First-principles data

crystal; space group; method; mixing energy relative to KNaPdAs2 and KNaPtAs2 in the Cmcm structure [meV atom⁻¹]
K2Na2PdPtAs4; C2/m; DFT (PBEsol); -2.499